## Mn at the Σ9 symmetric tilt grain boundary with [1-10] tilt axis and (114) habit plane in fcc Rh, one solute atom per 1.23 nm²
r²SCAN results
remark: this method missed its lab check
solute binding energy at the most stable site relative to a substitutional site in bulk Rh, negative if bound: -0.34 eV